monoclinic Ca2Hf3O8 (space group C2/m) was studied in PBE0, where its high-frequency dielectric constant equals 3.39, its lowest optical phonon frequency at Γ equals 91 1/cm and its frequency of the highest optical mode at the Γ point (LO–TO splitting included) equals 682 1/cm.
Within HSE06, cubic MnCr2Se2S2 (space group F-43m) is found to have a computed minimum direct energy gap of 2.03 eV.
InVO2(SeO3)2 (space group Pm) was studied in G0W0@r2SCAN, where its computed difference between the direct and fundamental G0W0 band gaps without excitonic effects equals 0.00 eV.
tetragonal ordered CdSn0.5Si0.5As2 (space group I-4) was studied in r2SCAN+rVV10, where its bulk modulus B0 equals 64 GPa.